Calculated properties

diffusion of the interstitial C along the coincidence interface of RuAl(110) with Si-terminated 3C-SiC(111), near-coincidence 13:20 cell, rotated through 16.1°, SiC layer under 0.8% and -1.3% in-plane strain
functional: RPBE
remark: the same calculation in r2SCAN missed its lab check; an idealized interface
point-defect segregation energy from bulk RuAl (negative if exothermic): -0.10 eV

BCl₃ on Rh(100)
functional: rev-vdW-DF2
remark: this method missed its lab check
adsorption energy, with more negative values meaning stronger binding: -1.62 eV
formation energy (gas-phase references: HCl, BH₃, H₂): -4.04 eV

gas-phase conversion of TiClI₃ to TiCl₂I₂ via protonolysis by HCl with release of HI
functional: r2SCAN-D4//ωB97X-D3(BJ)
remark: the same calculation in ωB97M-V missed its lab check on transition metals' reaction enthalpies
enthalpy of reaction at 298 K: -11.3 kJ/mol

gaseous CrF5, name: chromium pentafluoride
functional: binary-encounter-Bethe (BEB) theory on Hartree-Fock orbitals with an ωB97M-V threshold
remark: not checked against measurements; its ionization threshold is unsure
⟨σ_ion v⟩ for Maxwellian electrons at kT_e = 2 eV: 6.5e-18 m³/s
⟨σ_ion v⟩ for Maxwellian electrons at kT_e = 3 eV: 1.4e-16 m³/s
⟨σ_ion v⟩ for Maxwellian electrons at kT_e = 5 eV: 2.1e-15 m³/s
⟨σ_ion v⟩ for Maxwellian electrons at kT_e = 10 eV: 2.2e-14 m³/s

4H-carborundum [No. 186], Pt_Si defect, 4H polytype, charge -1, spin 3/2, on the hexagonal site of Si, about C3v symmetry, nucleus: Si with 4 C at 1.84 to 1.90 Å, 3.11 Å from the atom with the most spin, mean of 3 alike
functional: HSE06
Voronoi spin population of the atom: 0.022 electrons
atomic s spin population ρ_s (PAW sphere): 0.001 electrons
net p-electron spin within the atom's projector augmented-wave sphere: 0.002 electrons
atomic d spin population ρ_d (PAW sphere): 0.007 electrons

single In atom adsorbed at the B step edge (triangular microfacet) of Au(111)
functional: transition-state theory on r2SCAN+rVV10
remark: this method missed its lab check on barriers
interlayer mass-transport rate per path, hopping mechanism, downward, at 25 °C: 4.7e+08 s⁻¹
interlayer mass-transport rate per path, hopping mechanism, downward, at 100 °C: 2.1e+09 s⁻¹
interlayer mass-transport rate per path, hopping mechanism, downward, at 250 °C: 1.2e+10 s⁻¹
interlayer mass-transport rate per path, hopping mechanism, downward, at 400 °C: 3e+10 s⁻¹

SiO₂(101) (α-cristobalite, 4.9 single silanols/nm²), band of the Si-O stretch of OH bonded to Si (mixed with the motion of the slab's own bonds; the lower in wavenumber of 2 such; one mode per cell) at the reacting site before the step Al-O-H* + Hf(NMe2)4 → Al-O-Hf(NMe2)3* + HNMe2 (earlier: AlMe3 monomer binds at O-H and loses Me as CH4, then H2O replaces the grafted group's Me with OH, releasing CH4 (twice)), supercell cross-section 1.6 nm²
functional: r2SCAN+rVV10
mean bond length ⟨r⟩ of the stretching bonds: 1.634 angstrom
longitudinal Cartesian force constant between the bonded atoms: 25.4 eV/Å²
band composition (share of the assigned motion): 76 %

amorphous oxide of In and Ga in the atomic ratio 3:1, O atom (bonded to 4 In; 3.82 Å from the defect) at interstitial H (charge -1; as a hydroxyl; nearest metals In at 2.5 Å, In at 2.5 Å, In at 2.6 Å, In at 2.8 Å and In at 3.2 Å)
functional: r2SCAN
remark: not checked against measurements; a learned potential made the glass; metals trap two of the electrons, and in HSE06 such forms are almost never as stable as charge +1; includes a lasting rearrangement of the glass; without the cell's charged background, about 0.2 eV higher per unit of positive charge; with the core hole its sign may differ
O 1s XPS binding energy shift (initial-state approximation) referenced to the mean of all O sites in the defect-free film: -0.20 eV
change in the atom's initial-state O 1s binding energy on introducing the defect: -0.20 eV

reaction HCOOH* → COOH* + H* on Ru(10-15) precovered with 1.2 DMBD per nm², 1.69 nm² cell, dmbd: 2,3-dimethylbutadiene
functional: harmonic transition-state theory on rev-vdW-DF2
remark: this method missed its lab check on clean surfaces' barriers; any barrier to entering the layer is left out
log10 of the reactive sticking coefficient at 300 °C, neglecting site blocking by the layer: 0.0

monolayer α-In₂Se₃-type Al₂Se₂Te whose planes run Se, Al, Te, Al, Se from the bottom, in a form with sixfold metals and the middle anion off-centre, on the polar form's lattice
functional: PBEsol
remark: not checked against measurements; the gap closes away from the polar form, so it's sensitive to the k-mesh
energy relative to the polar phase: -98.43 meV per 5-atom cell

aqueous oxidation of the Ge-Ge bond of GeH-Ge at a corner of a ten-atom cage cut from germanium and capped with H, as on a (111) face (a cluster model of germanium) by HO2⁻, explicit solvation by 3 extra waters, 1 molar etchant, oxidation in more than one elementary step
functional: r2SCAN-D4/SMD//B3LYP-D4
remark: this method missed its lab check; no saddle was found, so a constrained structure stands in for it; in ωB97M-V/SMD it lies below a neighboring minimum, so is no barrier from that side
G(TS1) − G(separated reactants) for Ge–O formation at 25 °C: 85.6 kJ/mol

amorphous phase of In-Ga-Zn-O with 1:1:2 cation stoichiometry, O atom (of a hydroxyl; neighbours Ga at 1.85 Å (which has 4 O), Zn at 1.97 Å (4 O); H at 0.996 Å; 1.0 Å from the defect) at interstitial H (charge -1; as a hydroxyl; nearest metals Ga at 2.3 Å, Zn at 2.5 Å, Ga at 2.5 Å, Ga at 2.8 Å and Zn at 3.0 Å)
functional: HSE06 on r2SCAN geometries
remark: such values missed their lab check; a learned potential made the glass; metals trap two of the electrons, and in HSE06 such forms are almost never as stable as charge +1; includes a lasting rearrangement of the glass
¹⁷O quadrupole coupling C_Q (eQV_zz/h): 6.01 MHz
electric-field-gradient (EFG) asymmetry η: 0.50